Relaxed structures from a DFT study of interstitial Ni at the Ga core of the perfect 60° dislocation in GaAs (F-43m)

They can include metastable forms and reference structures, such as a clean host or a free molecule. Learned potentials proposed many of the starting structures, and made any amorphous part.

The defect in the dipole's cell (As288Ga288Ni), relaxed in r2SCAN:
577
Lattice="18.9511 -19.7375 -0.8986 22.6495 19.7375 0.508 0 0 16.0337" pbc="T T T"
Ga 25.217 -2.787 -0.11
As 22.991 -3.717 0.007
Ni 27.481 -3.238 0.015
Ga 18.335 -2.878 -0.005
Ga 23.2 -6.184 0.147
As 16.101 -3.755 0.085
As 20.646 -16.861 0.213
Ga 23.026 -16.029 0.209
As 23.19 -13.563 0.239
As 25.61 -10.285 0.234
Ga 20.932 -9.453 0.226
As 20.885 -6.99 0.166
As 27.965 -6.939 0.213
Ga 16.272 -6.194 0.225
As 30.348 -3.468 0.212
Ga 16.124 -16.034 0.272
As 16.278 -13.58 0.33
Ga 25.555 -12.774 0.255
Ga 18.582 -12.741 0.269
As 18.628 -10.284 0.27
Ga 27.959 -9.455 0.275
Ga 30.307 -6.011 0.292
Ga 14.072 -9.48 0.389
As 14.016 -7.058 0.392
Ga 11.646 -3.019 0.418
As 11.139 -0.644 0.385
As 11.788 -10.288 0.514
Ga 32.905 -2.728 0.517
Ga 9.477 -6.37 0.624
As 7.164 -7.049 0.729
As 9.472 -3.988 0.747
As 40.427 -0.435 0.668
As 33.498 -0.305 0.743
Ga 35.913 0.45 0.7
As 36.461 2.872 0.842
Ga 5.171 -2.857 0.879
Ga 32.136 3.97 1.011
Ga 34.446 7.044 0.964
As 5.709 -0.441 1.076
Ga 8.134 0.327 1.07
Ga 1.198 0.442 1.051
As 8.823 2.739 1.14
As 29.9 3.11 1.141
As 32.132 6.359 1.063
Ga 27.563 7.08 1.241
Ga 29.816 10.282 1.167
Ga 11.358 3.444 1.266
As 11.317 5.994 1.253
Ga 13.652 6.919 1.329
As 13.66 9.44 1.282
As 27.524 9.499 1.26
Ga 25.333 13.591 1.344
Ga 25.447 3.748 1.404
As 18.404 6.155 1.408
As 25.314 6.193 1.351
Ga 20.708 6.99 1.404
As 20.669 9.45 1.38
Ga 16.003 10.271 1.354
Ga 22.974 10.285 1.354
As 23.029 12.741 1.384
As 16.067 12.759 1.362
Ga 18.427 13.559 1.403
As 25.504 16.042 1.424
As 14.445 -0.546 1.542
As 16.251 2.835 1.46
As 23.204 2.883 1.499
Ga 18.551 3.69 1.488
As 18.626 16.023 1.466
Ga 20.999 16.865 1.471
As 21.355 -0.434 1.74
Ga 16.672 0.387 1.664
Ga 23.6 0.449 1.713
As 28.279 -0.39 1.76
As 19.519 -3.716 2.022
Ga 21.789 -2.872 1.987
As 26.709 -3.733 2.147
Ga 14.933 -2.93 2.071
Ga 30.255 0.902 2.068
Ga 19.538 -16.023 2.226
Ga 22.042 -12.737 2.244
As 22.097 -10.271 2.232
Ga 24.429 -9.462 2.229
As 17.426 -7.013 2.229
As 24.408 -6.985 2.17
Ga 19.704 -6.171 2.16
Ga 26.757 -6.193 2.226
Ga 29.02 -2.795 2.187
As 17.201 -16.882 2.263
As 19.711 -13.565 2.265
Ga 15.183 -12.729 2.349
As 29.123 -10.332 2.301
Ga 17.487 -9.459 2.278
As 31.486 -6.902 2.324
As 15.202 -10.294 2.378
Ga 12.874 -6.264 2.414
As 12.751 -3.852 2.401
Ga 10.642 -9.52 2.542
Ga 33.86 -6.124 2.464
As 34.027 -3.638 2.526
As 10.617 -7.123 2.601
Ga 36.459 -2.863 2.579
As 36.97 -0.43 2.691
Ga 39.352 0.422 2.682
Ga 6.076 -6.207 2.757
Ga 8.461 -3.097 2.794
Ga 32.559 0.732 2.795
As 6.159 -3.777 2.858
Ga 35.461 3.79 2.867
As 35.541 6.212 2.947
As 2.27 -0.415 3.05
As 33.169 3.086 2.984
As 9.049 -0.73 3.096
Ga 4.649 0.435 3.079
As 5.205 2.861 3.11
Ga 7.654 3.615 3.14
Ga 30.998 7.118 3.09
As 30.967 9.519 3.148
Ga 28.762 3.909 3.162
As 7.762 6.106 3.165
As 28.719 6.315 3.227
Ga 10.142 6.88 3.237
As 12.668 2.701 3.308
As 24.113 9.46 3.349
Ga 12.492 10.307 3.27
Ga 26.395 10.309 3.28
As 26.427 12.743 3.331
Ga 13.145 0.231 3.424
As 26.599 2.917 3.413
Ga 14.986 3.635 3.422
As 14.879 6.12 3.357
As 21.88 6.169 3.412
Ga 17.205 6.967 3.399
Ga 24.161 7.011 3.36
As 17.18 9.445 3.366
Ga 19.508 10.268 3.384
As 19.573 12.733 3.404
Ga 21.902 13.567 3.399
Ga 24.434 16.89 3.444
As 19.763 2.862 3.516
Ga 22.034 3.716 3.489
As 22.099 16.025 3.465
As 17.896 -0.445 3.715
As 24.826 -0.413 3.749
Ga 20.153 0.415 3.706
Ga 27.056 0.5 3.703
As 23.028 -3.707 4.007
Ga 18.335 -2.879 4.004
Ga 25.327 -2.839 4.002
Ga 23.191 -6.174 4.148
As 16.101 -3.755 4.093
As 20.646 -16.86 4.222
Ga 23.026 -16.028 4.218
As 23.191 -13.562 4.247
As 25.613 -10.283 4.245
Ga 20.933 -9.452 4.233
As 20.882 -6.99 4.172
As 27.985 -6.963 4.249
Ga 16.272 -6.195 4.232
As 30.382 -3.448 4.249
Ga 16.124 -16.034 4.28
As 16.278 -13.58 4.338
Ga 25.556 -12.773 4.264
Ga 18.583 -12.74 4.277
As 18.628 -10.284 4.277
Ga 27.967 -9.47 4.298
Ga 30.318 -6.009 4.303
Ga 14.072 -9.479 4.397
As 14.015 -7.058 4.4
Ga 11.645 -3.019 4.426
As 11.138 -0.644 4.394
As 11.788 -10.288 4.523
Ga 32.896 -2.741 4.531
Ga 9.477 -6.37 4.632
As 7.164 -7.049 4.737
As 40.427 -0.435 4.677
Ga 35.914 0.447 4.707
As 9.472 -3.988 4.755
As 33.504 -0.315 4.751
Ga 5.171 -2.857 4.888
As 36.462 2.87 4.85
Ga 32.137 3.973 5.019
Ga 34.446 7.044 4.972
As 5.709 -0.441 5.085
Ga 8.135 0.327 5.078
Ga 1.198 0.442 5.06
As 8.823 2.739 5.149
As 32.132 6.361 5.071
As 29.901 3.114 5.151
Ga 27.563 7.078 5.249
Ga 29.816 10.281 5.175
Ga 11.358 3.444 5.275
As 11.317 5.994 5.263
Ga 13.652 6.917 5.34
As 13.661 9.438 5.294
As 27.524 9.497 5.268
Ga 25.446 3.745 5.412
As 18.404 6.155 5.416
As 25.314 6.19 5.359
Ga 20.708 6.99 5.411
As 20.669 9.45 5.387
Ga 16.004 10.271 5.364
Ga 22.974 10.285 5.361
As 23.029 12.741 5.393
As 16.068 12.759 5.373
Ga 18.427 13.56 5.412
Ga 25.333 13.591 5.352
As 25.504 16.042 5.432
As 14.444 -0.546 5.55
As 16.25 2.834 5.468
As 23.209 2.865 5.502
Ga 18.551 3.689 5.495
As 18.627 16.024 5.477
Ga 21 16.866 5.481
As 21.364 -0.44 5.746
Ga 16.671 0.386 5.671
Ga 23.619 0.424 5.721
As 28.276 -0.361 5.77
As 19.524 -3.716 6.026
Ga 21.8 -2.881 5.983
As 26.607 -3.659 6.054
Ga 14.932 -2.93 6.079
Ga 28.952 -2.773 6.146
Ga 30.269 0.904 6.066
Ga 19.538 -16.022 6.234
As 22.097 -10.269 6.24
Ga 24.428 -9.457 6.236
As 17.425 -7.014 6.236
As 24.395 -6.979 6.172
Ga 19.703 -6.171 6.167
Ga 26.723 -6.142 6.2
As 17.201 -16.882 6.271
As 19.712 -13.564 6.274
Ga 22.042 -12.735 6.252
As 29.128 -10.337 6.319
Ga 17.487 -9.46 6.286
As 31.487 -6.895 6.338
Ga 15.184 -12.728 6.357
As 15.203 -10.294 6.386
Ga 12.873 -6.265 6.422
As 12.75 -3.852 6.41
Ga 10.642 -9.52 6.55
Ga 33.862 -6.123 6.476
As 34.029 -3.638 6.537
As 10.616 -7.123 6.609
Ga 36.459 -2.861 6.591
As 36.97 -0.429 6.701
Ga 39.353 0.423 6.691
Ga 6.076 -6.207 6.765
Ga 8.462 -3.097 6.802
Ga 32.569 0.732 6.797
As 6.159 -3.777 6.866
Ga 35.463 3.79 6.874
As 33.171 3.088 6.992
As 35.542 6.213 6.955
As 9.048 -0.73 7.104
As 2.271 -0.414 7.058
Ga 4.649 0.435 7.088
As 5.206 2.861 7.118
Ga 7.654 3.615 7.149
Ga 30.997 7.118 7.099
Ga 28.76 3.907 7.173
As 7.762 6.106 7.174
As 28.718 6.314 7.236
As 30.967 9.519 7.157
As 12.668 2.7 7.316
Ga 10.144 6.876 7.251
Ga 12.494 10.311 7.279
Ga 26.395 10.309 7.288
As 26.427 12.744 7.339
Ga 13.145 0.231 7.432
As 26.596 2.917 7.424
Ga 14.987 3.634 7.43
As 14.879 6.12 7.366
As 21.881 6.167 7.416
Ga 17.205 6.967 7.407
Ga 24.16 7.013 7.365
As 17.181 9.445 7.375
As 24.113 9.461 7.356
Ga 19.509 10.269 7.392
As 19.573 12.733 7.413
Ga 21.903 13.567 7.407
As 19.764 2.86 7.521
Ga 22.035 3.711 7.488
As 22.099 16.025 7.475
Ga 24.434 16.891 7.453
As 17.897 -0.446 7.721
Ga 20.155 0.413 7.708
Ga 27.042 0.499 7.718
As 24.821 -0.434 7.768
As 23.015 -3.708 8.021
Ga 18.336 -2.879 8.007
Ga 25.322 -2.875 8.011
As 16.102 -3.755 8.099
As 20.646 -16.86 8.23
Ga 23.027 -16.027 8.226
Ga 20.931 -9.454 8.241
As 20.877 -6.992 8.18
As 27.961 -6.921 8.233
Ga 16.271 -6.195 8.24
Ga 23.183 -6.172 8.157
As 30.337 -3.433 8.228
Ga 16.124 -16.034 8.289
As 16.278 -13.58 8.347
As 23.192 -13.56 8.256
Ga 25.556 -12.77 8.271
Ga 18.582 -12.741 8.285
As 18.627 -10.285 8.286
As 25.61 -10.278 8.251
Ga 27.957 -9.445 8.294
Ga 30.303 -5.991 8.305
Ga 14.072 -9.479 8.405
As 14.015 -7.058 8.409
Ga 11.645 -3.019 8.435
As 11.138 -0.644 8.402
As 11.788 -10.287 8.531
Ga 32.878 -2.737 8.526
Ga 9.477 -6.37 8.641
As 7.164 -7.048 8.745
As 40.427 -0.434 8.686
Ga 35.912 0.448 8.716
As 9.472 -3.988 8.764
As 33.499 -0.314 8.76
Ga 5.171 -2.857 8.896
As 36.461 2.87 8.859
Ga 32.139 3.973 9.027
Ga 34.447 7.045 8.98
As 5.709 -0.442 9.093
Ga 8.135 0.327 9.087
Ga 1.199 0.443 9.069
As 32.133 6.361 9.08
As 8.824 2.738 9.157
As 29.902 3.116 9.161
Ga 29.816 10.283 9.183
Ga 11.359 3.441 9.284
As 11.32 5.989 9.272
Ga 13.653 6.918 9.348
Ga 27.563 7.081 9.257
As 13.662 9.44 9.303
As 27.524 9.5 9.276
Ga 25.441 3.755 9.417
As 18.405 6.154 9.423
As 25.313 6.197 9.366
Ga 20.708 6.99 9.415
As 20.669 9.45 9.394
Ga 16.005 10.271 9.373
Ga 22.975 10.285 9.37
As 23.029 12.74 9.401
As 16.069 12.759 9.383
Ga 18.427 13.56 9.422
Ga 25.334 13.59 9.36
As 25.505 16.042 9.441
As 16.251 2.834 9.475
As 23.205 2.874 9.506
Ga 18.551 3.688 9.501
As 18.626 16.023 9.487
Ga 20.999 16.866 9.49
As 14.444 -0.547 9.557
Ga 16.672 0.385 9.677
Ga 23.608 0.437 9.717
As 21.358 -0.437 9.753
As 28.27 -0.353 9.779
As 19.515 -3.717 10.035
Ga 21.786 -2.878 9.989
As 26.598 -3.653 10.066
Ga 14.933 -2.931 10.086
Ga 30.265 0.907 10.079
Ga 19.538 -16.023 10.243
As 22.096 -10.27 10.248
Ga 24.426 -9.457 10.245
As 17.424 -7.014 10.245
As 24.391 -6.979 10.179
Ga 19.701 -6.171 10.175
Ga 26.716 -6.138 10.211
Ga 28.944 -2.766 10.157
As 17.201 -16.882 10.28
As 19.711 -13.564 10.282
Ga 22.042 -12.736 10.261
As 29.125 -10.331 10.312
Ga 17.486 -9.46 10.295
As 31.477 -6.886 10.34
Ga 15.183 -12.729 10.365
As 15.202 -10.294 10.394
Ga 12.874 -6.264 10.431
As 12.751 -3.852 10.417
Ga 33.855 -6.12 10.481
As 34.013 -3.635 10.538
Ga 10.643 -9.519 10.558
As 10.618 -7.122 10.617
Ga 36.451 -2.86 10.595
As 36.968 -0.43 10.709
Ga 39.352 0.422 10.699
Ga 6.076 -6.207 10.774
Ga 8.462 -3.097 10.811
Ga 32.566 0.733 10.807
As 6.16 -3.776 10.875
Ga 35.463 3.79 10.883
As 33.171 3.088 11.001
As 35.541 6.213 10.963
As 9.05 -0.73 11.113
As 2.271 -0.415 11.067
Ga 4.65 0.435 11.096
As 5.206 2.861 11.126
Ga 30.999 7.121 11.107
Ga 7.655 3.615 11.156
Ga 28.763 3.916 11.18
As 7.762 6.106 11.181
As 28.72 6.322 11.244
As 30.968 9.521 11.165
As 12.67 2.699 11.325
Ga 10.143 6.879 11.252
Ga 12.49 10.317 11.284
Ga 26.395 10.309 11.297
As 26.428 12.744 11.348
Ga 13.147 0.23 11.441
As 26.593 2.939 11.428
Ga 14.988 3.633 11.438
As 14.881 6.119 11.374
As 21.879 6.174 11.423
Ga 17.207 6.967 11.415
Ga 24.161 7.013 11.376
As 17.182 9.444 11.384
As 24.114 9.461 11.366
Ga 19.51 10.267 11.4
As 19.574 12.732 11.421
Ga 21.903 13.567 11.416
As 19.761 2.863 11.529
Ga 22.029 3.722 11.492
As 22.1 16.024 11.483
Ga 24.435 16.89 11.461
As 17.893 -0.445 11.728
Ga 20.149 0.416 11.714
Ga 27.039 0.531 11.716
As 24.808 -0.381 11.772
As 23.003 -3.705 12.026
Ga 18.333 -2.878 12.017
Ga 25.278 -2.806 11.97
As 16.1 -3.755 12.109
As 20.646 -16.861 12.238
Ga 23.026 -16.029 12.234
Ga 20.931 -9.453 12.25
As 20.878 -6.99 12.189
As 27.966 -6.946 12.229
Ga 23.185 -6.172 12.165
As 30.331 -3.434 12.245
Ga 16.124 -16.035 12.297
As 23.19 -13.562 12.264
Ga 25.555 -12.774 12.279
Ga 18.582 -12.741 12.294
As 18.626 -10.285 12.294
As 25.609 -10.284 12.258
Ga 27.96 -9.46 12.296
Ga 16.273 -6.195 12.25
Ga 30.299 -5.998 12.318
As 16.277 -13.58 12.355
Ga 14.073 -9.479 12.414
As 14.016 -7.057 12.418
Ga 11.646 -3.019 12.444
As 11.139 -0.645 12.411
As 11.789 -10.286 12.54
Ga 32.873 -2.736 12.537
Ga 9.478 -6.37 12.649
As 40.426 -0.435 12.694
Ga 35.911 0.447 12.725
As 7.165 -7.048 12.754
As 9.473 -3.988 12.773
As 33.498 -0.314 12.768
Ga 5.172 -2.857 12.905
As 36.461 2.869 12.867
Ga 32.139 3.976 13.036
Ga 34.447 7.046 12.989
As 5.71 -0.441 13.101
Ga 8.136 0.327 13.095
Ga 1.198 0.442 13.077
As 32.134 6.364 13.088
As 8.824 2.739 13.165
As 29.902 3.123 13.167
Ga 29.817 10.283 13.192
Ga 11.359 3.444 13.291
As 11.318 5.994 13.277
Ga 27.564 7.082 13.267
As 13.66 9.44 13.306
As 27.524 9.5 13.285
Ga 25.445 3.753 13.436
As 18.405 6.155 13.433
As 25.314 6.197 13.378
Ga 13.652 6.919 13.354
Ga 20.709 6.989 13.427
As 20.67 9.449 13.404
Ga 16.003 10.272 13.379
Ga 22.975 10.285 13.379
As 23.03 12.74 13.41
As 16.066 12.761 13.388
Ga 18.426 13.559 13.428
Ga 25.334 13.591 13.369
As 25.505 16.042 13.449
As 16.252 2.834 13.485
As 23.197 2.9 13.512
Ga 18.552 3.689 13.511
As 18.623 16.023 13.491
Ga 20.998 16.865 13.496
As 14.445 -0.546 13.567
Ga 16.672 0.386 13.688
Ga 23.587 0.475 13.724
As 21.351 -0.431 13.759
As 28.255 -0.335 13.759
As 19.515 -3.715 14.044
As 26.571 -3.729 13.963
Ga 21.784 -2.872 13.998
Ga 14.933 -2.93 14.096
Ga 28.922 -2.742 14.138
Ga 30.259 0.911 14.078
As 24.383 -6.998 14.185
Ga 19.706 -6.17 14.187
Ga 26.714 -6.19 14.207
As 17.2 -16.883 14.288
Ga 19.537 -16.025 14.251
As 19.709 -13.567 14.291
Ga 22.038 -12.741 14.269
As 22.09 -10.277 14.256
As 29.123 -10.332 14.323
Ga 17.487 -9.459 14.304
Ga 24.42 -9.472 14.253
As 17.427 -7.013 14.255
As 31.48 -6.896 14.347
Ga 15.183 -12.729 14.374
As 15.203 -10.294 14.403
Ga 12.874 -6.265 14.44
As 12.751 -3.852 14.427
Ga 33.856 -6.124 14.489
As 34.018 -3.637 14.544
Ga 10.642 -9.52 14.567
As 10.617 -7.123 14.626
Ga 36.454 -2.863 14.603
As 36.968 -0.431 14.718
Ga 39.351 0.422 14.707
Ga 6.076 -6.207 14.782
Ga 8.462 -3.097 14.819
Ga 32.559 0.733 14.812
As 6.16 -3.776 14.883
Ga 35.461 3.79 14.891
As 33.169 3.087 15.008
As 35.541 6.212 14.972
As 9.048 -0.73 15.122
As 2.271 -0.415 15.075
Ga 4.649 0.435 15.104
As 5.205 2.861 15.135
Ga 30.998 7.118 15.116
Ga 7.654 3.615 15.164
Ga 28.756 3.909 15.191
As 7.761 6.106 15.189
As 30.967 9.519 15.174
As 12.669 2.701 15.333
As 28.718 6.316 15.253
Ga 10.142 6.88 15.261
Ga 12.49 10.311 15.29
Ga 26.395 10.31 15.306
Ga 13.146 0.231 15.45
As 26.596 2.91 15.442
Ga 14.987 3.635 15.447
As 14.879 6.12 15.382
As 21.88 6.173 15.437
Ga 17.206 6.967 15.424
Ga 24.161 7.014 15.386
As 17.181 9.445 15.391
As 24.114 9.462 15.375
Ga 19.509 10.267 15.409
As 19.573 12.732 15.429
As 26.427 12.744 15.357
Ga 21.903 13.567 15.424
As 19.762 2.864 15.541
Ga 22.031 3.72 15.513
As 22.099 16.024 15.49
Ga 24.434 16.89 15.469
As 17.895 -0.445 15.74
Ga 20.151 0.417 15.727
Ga 27.038 0.48 15.733
As 24.776 -0.362 15.756
